Q: What does derived from the RPA on a second structure type (on r2SCAN's orbitals) give for LiBr (space group P63/mmc)?
A: The unsigned energy difference vs. the rock salt polymorph (RPA) is 9 meV per atom.

Q: What does derived from the RPA on a second structure type (on r2SCAN's orbitals) give for zinc-blende indium(III) arsenide (space group F-43m)?
A: The unsigned energy difference vs. the rock salt polymorph (RPA) is 208 meV per atom.